DFT results

1. tetragonal HfNi8 [I4/mmm]: MACE-MPA-0 (machine-learned potential) C44 106.7 GPa, Poisson's ratio ν_H in the Hill approximation 0.314, speed of sound (longitudinal, polycrystalline) 5.307 km s⁻¹, polycrystalline transverse sound velocity 2.764 km s⁻¹, Debye temperature from elastic wave velocities 404.2 K
2. Ir8Ni [I4/mmm]: PET-OMat-S (machine-learned potential) C44 216.3 GPa, Poisson's ratio ν_H in the Hill approximation 0.256, speed of sound (longitudinal, polycrystalline) 5.197 km s⁻¹, polycrystalline transverse sound velocity 2.978 km s⁻¹, Debye temperature from elastic wave velocities 406.9 K